* PrSF in P4/nmm: DFT (r2SCAN) mean Bader charge (Pr) 2.14 e, mean Bader charge (S) -1.30 e, mean Bader charge (F) -0.85 e
* Al1 B14 Li1 in Imma: DFT (r2SCAN) mean Bader basin volume (Li) 3.6 Å³, mean Bader basin volume (Al) 3.6 Å³, mean Bader basin volume (B) 8.2 Å³